Simulation summary

We ran r2SCAN+rVV10 on AlVO4 (aluminium vanadate) (No. 152) and found that its shear modulus is 17 GPa and its tensile modulus is 40 GPa.

When In7GaP8 (F-43m) is calculated with r2SCAN+rVV10, the shear modulus is 36 GPa and the tensile modulus is 92 GPa.

We ran r²SCAN on Hf2W3Zn intermetallic (No. 166) and found that its shear modulus is 74 GPa and its tensile modulus is 197 GPa.

We ran r²SCAN on the erbium manganese silicide ErMnSi (No. 62) and found that its shear modulus is 61 GPa and its tensile modulus is 149 GPa.

We ran r2SCAN+rVV10 on PbTlOI (No. 12) and found that its shear modulus is 11 GPa and its tensile modulus is 29 GPa.

We ran GGA-PBEsol on the thallium mercury telluride Tl2Hg3Te4 (No. 15) and found that its shear modulus is 12 GPa and its tensile modulus is 31 GPa.

We ran r²SCAN on Ta2ReMn intermetallic (No. 225) and found that its shear modulus is 138 GPa and its tensile modulus is 354 GPa.

When Na2Cu3O4 (Pnma) is calculated with r²SCAN, the shear modulus is 25 GPa and the tensile modulus is 63 GPa.

We ran r²SCAN on the titanium nickel boride Ti3Ni2B6 (No. 65) and found that its shear modulus is 138 GPa and its tensile modulus is 344 GPa.

We ran r²SCAN on the zinc beryllium molybdenum nitride ZnBe3Mo4N8 (No. 6) and found that its shear modulus is 149 GPa and its tensile modulus is 380 GPa.

We ran r2SCAN+rVV10 on Co2Te3 (R-3) and found that its shear modulus is 44 GPa and its tensile modulus is 110 GPa.

When CoPd2Te2 (C2) is calculated with r²SCAN, the shear modulus is 29 GPa and the tensile modulus is 76 GPa.